Calculated properties

Crystal, Space group, System, Functional, Remark, Result, experimental value
CaGa4O7, C2/c, "Mo substituting for Ga (site 2 of 2), 1 in 16", LC-ωPBE, doubtful, computed widest gap near the Fermi level 6.614 eV, -
Cl3K2Tl, Immm, "neutral vacancy on the chlorine sublattice (VCl) (site 2 of 2), 30-atom supercell, referenced to the pure elements", DFT-LDA, doubtful: it includes the strain energy of another functional's geometry, defect formation energy 4.1 eV, -
AgCl6Fr2Sb, Fm-3m, "neutral interstitial oxygen (O_i), 30-atom supercell, referenced to the pure elements", HSE06 hybrid DFT, doubtful: it includes the strain energy of another functional's geometry, defect formation energy 2.8 eV, -
Cr3Cs2KTe6, C2/m, -, WC, doubtful: it includes the strain energy of another functional's geometry, energy of mixing from CsCrTe2 and KCrTe2 in the R-3m structure 6.742 meV/atom, -
Mo6Ta5W, Immm, "neutral interstitial nitrogen (N_i), simulation box of 24 atoms", DFT (PBEsol), -, density of states within about 0.4 eV of the Fermi level 0.565 states/eV per atom, -
Cl2Co3O10Se4, C2/m, -, MVS, -, largest spin moment on one atom 2.733 μB, -
CsReF6, R-3, "(11-20) surface, 4.0 Å film", HSE06 hybrid DFT, -, ionization energy 7.2 eV, -
Ag4ScY, P4/mmm, "(110) surface plane, 10.1 Å slab", vdW-DF3-opt2, doubtful: it includes the strain energy of another functional's geometry, surface energy 1.2 J/m2, -
gamma-indium(II) selenide, -, "aluminum on the indium site (AlIn) (site 2 of 2), 12.5% Al-doped", HSE06+D3, -, computed widest gap near the Fermi level 1.390 eV; computed gap between filled and empty levels 1.390 eV, "undoped InSe (γ, R3m): band gap 1.26 eV (single crystal, 300 K, direct)"
Ca5Se4Te, I4/m, -, optB86b-vdW, -, computed smallest direct gap 2.408 eV, -
CuSScSe, C2/m, "(100) surface plane, 12.4 Å slab", HSE06 hybrid DFT, -, ionization energy 5.2 eV, -
In3N6Sc2Y, Pmm2, "cadmium on the indium site (CdIn) (site 1 of 3), 1 out of 6", HSE06 hybrid DFT, -, computed widest gap near the Fermi level 2.034 eV; computed gap between filled and empty levels 0.000 eV, -
Al2As5BIn2, R3m, "neutral vacancy on the indium sublattice (VIn) (site 2 of 2), 40-atom supercell, referenced to the pure elements", HSE06 hybrid DFT, doubtful, defect formation energy 3.0 eV, -
AuIn2La3Mg3, P31m, "neutral vacancy on the lanthanum sublattice (VLa), 27-atom supercell, referenced to the pure elements", r2SCAN+SOC, -, defect formation energy 3.2 eV, -
AgBaCuSb2, P4/nmm, "(100) surface plane, 9.4 Å slab", HISS, doubtful: it includes the strain energy of another functional's geometry, surface energy 0.7 J/m2, -
Al3Ga2SnSr5, P-6m2, "lead on the gallium site (PbGa), 1 out of 6", r2SCAN meta-GGA, -, lattice constant a 5.780 Å; lattice constant c 10.80 Å; mean distance from the doped site to its 3 nearest neighbours 2.907 Å; change in volume per atom 1.286 %, -